1. Gd4N2Se2S [C2/m, no. 12]: r²SCAN+rVV10 D_calc 6.92 g/cc, signed distance to the hull of all other phases (positive above) -13 meV/atom, cohesive energy E_c 6.04 eV/atom
2. MnSbO2F4 [P1, no. 1]: r²SCAN+U D_calc 4.65 g/cc, signed distance to the hull of all other phases (positive above) 65 meV/atom
3. GdCs5O4 [I-4, no. 82]: PBE D_calc 5.14 g/cc, signed distance to the hull of all other phases (positive above) 32 meV/atom, cohesive energy E_c 3.56 eV/atom
4. LiSr2ReO6 [I4/m]: PBE D_calc 6.13 g/cc, cohesive energy E_c 5.51 eV/atom
5. YBeB [P63/mmc]: r2SCAN D_calc 4.22 g/cc, signed distance to the hull of all other phases (positive above) 135 meV/atom, cohesive energy E_c 4.95 eV/atom, electronic density of states at the Fermi level N(E_F) 0.42 per eV per atom
6. CoCaF4 [I41/a, no. 88]: r²SCAN+U D_calc 3.87 g/cc, signed distance to the hull of all other phases (positive above) 25 meV/atom
7. Sr2SiO4 [C2/m]: PBE D_calc 4.38 g/cc, signed distance to the hull of all other phases (positive above) 33 meV/atom, cohesive energy E_c 5.88 eV/atom [measured: Sr2SiO4 (orthorhombic, Pnma): density 4.506 g/cm³]
8. Ba2NCl [R-3m, no. 166]: r²SCAN+rVV10 D_calc 4.93 g/cc, signed distance to the hull of all other phases (positive above) -54 meV/atom, cohesive energy E_c 4.30 eV/atom
9. CuY3Li2Ge3 [Amm2, no. 38]: PBEsol D_calc 5.42 g/cc, electronic density of states at the Fermi level N(E_F) 0.10 per eV per atom
10. MoCrK4O8 [P21/m, no. 11]: r2SCAN D_calc 2.93 g/cc, signed distance to the hull of all other phases (positive above) 11 meV/atom, cohesive energy E_c 4.72 eV/atom
11. ZnPt2Fe [I4/mmm, no. 139]: r2SCAN D_calc 15.05 g/cc, signed distance to the hull of all other phases (positive above) 0 meV/atom, cohesive energy E_c 4.86 eV/atom, electronic density of states at the Fermi level N(E_F) 0.21 per eV per atom
12. Li3V6O13 [Cm]: r²SCAN+U D_calc 3.78 g/cc, signed distance to the hull of all other phases (positive above) 75 meV/atom
13. SnKCsI [F-43m, no. 216]: r²SCAN+rVV10 D_calc 3.55 g/cc, cohesive energy E_c 2.65 eV/atom
14. Fe2CuNaS4 [P1, no. 1]: r2SCAN D_calc 3.09 g/cc, signed distance to the hull of all other phases (positive above) 32 meV/atom, cohesive energy E_c 3.96 eV/atom
15. YNaB8 [Cmmm, no. 65]: r2SCAN D_calc 3.24 g/cc, cohesive energy E_c 5.83 eV/atom, electronic density of states at the Fermi level N(E_F) 0.12 per eV per atom
16. YCo2Ga3 [P6/mmm]: r2SCAN D_calc 7.44 g/cc, signed distance to the hull of all other phases (positive above) 51 meV/atom, cohesive energy E_c 4.09 eV/atom, electronic density of states at the Fermi level N(E_F) 0.44 per eV per atom